Calculated properties

DFT (r2SCAN) gives Pd3Sb (I4/mmm, no. 139) an absorption of a small sphere in water (400 to 700 nm) of 16 μm²/μm³ and an absorption of a small sphere in water (700 to 1350 nm) of 3.1 μm²/μm³.

DFT (r2SCAN) gives SrRuIr2Ga4 (R-3m, no. 166) an absorption of a small sphere in water (400 to 700 nm) of 16 μm²/μm³ and an absorption of a small sphere in water (700 to 1350 nm) of 4.6 μm²/μm³.

DFT (r2SCAN) predicts that Co4RhIr (Immm, no. 71) has an absorption of a small sphere in water (400 to 700 nm) of 9.5 μm²/μm³ and an absorption of a small sphere in water (700 to 1350 nm) of 3.1 μm²/μm³.

DFT (r2SCAN) gives Zr3Ru2Au (P4/mmm, no. 123) an absorption of a small sphere in water (400 to 700 nm) of 14 μm²/μm³ and an absorption of a small sphere in water (700 to 1350 nm) of 4.8 μm²/μm³.

r²SCAN+rVV10 predicts that Sr3TlBi2 (Immm, no. 71) has an absorption of a small sphere in water (400 to 700 nm) of 14 μm²/μm³ and an absorption of a small sphere in water (700 to 1350 nm) of 4.1 μm²/μm³.

DFT (r2SCAN) gives CuZn7 (P-6m2, no. 187) an absorption of a small sphere in water (400 to 700 nm) of 5.7 μm²/μm³ and an absorption of a small sphere in water (700 to 1350 nm) of 4.3 μm²/μm³.

DFT (r2SCAN) gives CaLaGa2 (P4/mmm) an absorption of a small sphere in water (400 to 700 nm) of 16 μm²/μm³ and an absorption of a small sphere in water (700 to 1350 nm) of 4.6 μm²/μm³.

DFT (r2SCAN) gives LaPdAl (P-62m, no. 189) an absorption of a small sphere in water (400 to 700 nm) of 19 μm²/μm³ and an absorption of a small sphere in water (700 to 1350 nm) of 5.7 μm²/μm³.

DFT (r2SCAN) predicts that Fe2IrB (Cmcm, no. 63) has an absorption of a small sphere in water (400 to 700 nm) of 14 μm²/μm³ and an absorption of a small sphere in water (700 to 1350 nm) of 4.3 μm²/μm³.

DFT (r2SCAN) predicts that LaNi4Ga (Cmmm, no. 65) has an absorption of a small sphere in water (400 to 700 nm) of 19 μm²/μm³ and an absorption of a small sphere in water (700 to 1350 nm) of 4.1 μm²/μm³.

DFT (r2SCAN) gives CaB2C2 (P4/mbm, no. 127) an absorption of a small sphere in water (400 to 700 nm) of 15 μm²/μm³ and an absorption of a small sphere in water (700 to 1350 nm) of 4.3 μm²/μm³.

DFT (r2SCAN) predicts that Y2Ga3Si (Pmm2, no. 25) has an absorption of a small sphere in water (400 to 700 nm) of 14 μm²/μm³ and an absorption of a small sphere in water (700 to 1350 nm) of 3.9 μm²/μm³.

DFT (r2SCAN) predicts that Ca4Au3In (Pmmm, no. 47) has an absorption of a small sphere in water (400 to 700 nm) of 41 μm²/μm³ and an absorption of a small sphere in water (700 to 1350 nm) of 3.7 μm²/μm³.

DFT (r2SCAN) predicts that Mg3Pd2Ga9 (Immm) has an absorption of a small sphere in water (400 to 700 nm) of 9.3 μm²/μm³ and an absorption of a small sphere in water (700 to 1350 nm) of 3.1 μm²/μm³.

DFT (r2SCAN) predicts that Ca3AgZn (P2_1/m, no. 11) has an absorption of a small sphere in water (400 to 700 nm) of 57 μm²/μm³ and an absorption of a small sphere in water (700 to 1350 nm) of 4.3 μm²/μm³.

DFT (r2SCAN) gives Sc2ZrPdCu2Al3 (Amm2, no. 38) an absorption of a small sphere in water (400 to 700 nm) of 17 μm²/μm³ and an absorption of a small sphere in water (700 to 1350 nm) of 7.1 μm²/μm³.